Simulation summary

Task: estimate the r2SCAN meta-GGA result for BaCaAu10 (No. 47).
Answer: a 4.620 angstrom, cell parameter along the b axis 5.671 angstrom and lattice parameter c 9.817 angstrom

Q: What does DFT-LDA give for CaCu2Si (11-20) (No. 166) (4.1 Å thick layer)?
A: The work function φ is 4.0 eV.

Task: estimate the DFT-LDA result for Li2BrI (110) (No. 122) (8.6 Å thick layer) (remark: doubtful: it includes the strain energy of another functional's geometry).
Answer: surface energy γ 0.2 J m⁻²

Task: estimate the r2SCAN meta-GGA result for Mg substituting for Ge in A15 Mo3Ge (Pm-3n) (1 in 8).
Answer: substitution energy E_sub 1.2 eV

Task: estimate the PBEsol+DMFT result for Fe3Co2Pt4 (No. 12).
Answer: maximum long-time d-shell magnetic moment in the paramagnetic phase 2.593 μ_B and largest instantaneous d-shell moment m_inst 2.821 μ_B

Task: estimate the DFT (PBEsol) result for Ir substituting for Ga in L12 Fe3Ga (Pm-3m) (1 in 8).
Answer: substitution energy E_sub 1.0 eV

Q: What does BEEF-vdW give for the (110) surface of TiMn2Sb (Fm-3m) (4.2 Å film) (remark: doubtful: it includes the strain energy of another functional's geometry)?
A: The surface energy γ is 1.4 J m⁻².

Q: What does HSE06 hybrid DFT give for a neutral C-site vacancy (next to 6 Zr) in HfZrCTe (No. 164) (32 atoms per supercell, pure elements as reference) (remark: doubtful: it includes the strain energy of another functional's geometry)?
A: The E_f is 3.1 eV.

Q: What does DFT (PBEsol) give for LiMgRh2Zn2 (No. 1)?
A: The density of states within about 0.4 eV of the Fermi energy is 0.416 states/eV per atom and the formation energy referenced to the Amm2 phases of MgRhZn and LiRhZn is 1.547 meV/atom.

Q: What does DFT (PBEsol) give for AlGaBi2S4 (No. 12)?
A: The average distance d_avg from Al to the 6 nearest atoms is 2.409 angstrom and the average distance d_avg from Ga to the 6 nearest atoms is 2.438 angstrom.

Q: What does DFT-LDA give for Te-site Bi in Cu3VS3Te (No. 160) (1 of 4 replaced) (remark: doubtful: it includes the strain energy of another functional's geometry)?
A: The substitution energy E_sub is 1.6 eV.

Q: What does r2SCAN meta-GGA give for Cu-site Ni in Sr2CuCrO3S (No. 129) (with 12.5% nickel)?
A: The a is 3.896 angstrom, the lattice parameter c is 15.41 angstrom, the mean dopant-site bond length (CN = 4) is 2.365 angstrom and the atomic volume change ΔΩ/Ω0 is -0.123 %.

Q: What does optPBE-vdW give for a neutral Se-site vacancy (site 2 of 2) in MnCr2GeSe6 (No. 146) (30 atoms per supercell, pure elements as reference) (remark: doubtful: it includes the strain energy of another functional's geometry)?
A: The E_f is 1.8 eV.

Task: estimate the DFT-LDA result for ZrCr6P4 (P-6m2).
Answer: density of states within about 0.4 eV of the Fermi energy 1.127 states/eV per atom

Q: What does MACE-MPA-0 (machine-learned potential) give for Al-site Cd in MoCuAl4 (No. 139) (1 of 16 replaced)?
A: The substitution energy E_sub is 0.9 eV.

Q: What does HSE06 hybrid DFT give for orthorhombic perovskite CaVO3 (100) (10.6 Å thick layer) (remark: doubtful)?
A: The conduction band minimum below the vacuum level is 4.0 eV.